Computed values

When an As atom occupying a Te lattice site (AsTe) (site 8 of 8) in MoTiW2Te8 (P3m1) (1 out of 24) is calculated with r2SCAN meta-GGA, the density of states within about 0.4 eV of the Fermi level is 0.314 states/eV per atom.
When ZrFeMnSi2 (I-4m2) is calculated with HSE06 hybrid DFT, the density of states within about 0.4 eV of the Fermi level is 0.289 states/eV per atom, the spin polarisation near the Fermi level is -12.21 % and the largest spin moment on one atom is 3.433 μB.
We ran DFT (PBEsol) on a neutral vacant N site (VN) in Zr8N2O (C2/m) (simulation box of 33 atoms) and found that its density of states within about 0.4 eV of the Fermi level is 0.717 states/eV per atom.
We ran HSE06 hybrid DFT on Mo substituting for W in ScWCr4 (F-43m) (12.5% Mo) and found that its density of states within about 0.4 eV of the Fermi level is 0.406 states/eV per atom.
When a Li atom occupying an In lattice site (LiIn) in In2Pt (Fm-3m) (1 out of 16) is calculated with HSE06 hybrid DFT, the density of states within about 0.4 eV of the Fermi level is 0.331 states/eV per atom.
We ran HISS on a neutral vacant Al site (VAl) in Al2Fe3Si (P6_3/mmc) (simulation box of 36 atoms) and found that its density of states within about 0.4 eV of the Fermi level is 0.240 states/eV per atom, its spin polarisation near the Fermi level is -18.60 %, its net spin moment of the cell is 41.18 μB and its largest spin moment on one atom is 2.616 μB.
When MoZrPdSe6 (Cm) is calculated with DFT-LDA, the density of states within about 0.4 eV of the Fermi level is 0.310 states/eV per atom.
We ran r2SCAN meta-GGA on a Zn atom occupying an Ag lattice site (ZnAg) in Cu6Ag (R-3) (1 out of 4) and found that its density of states within about 0.4 eV of the Fermi level is 0.282 states/eV per atom.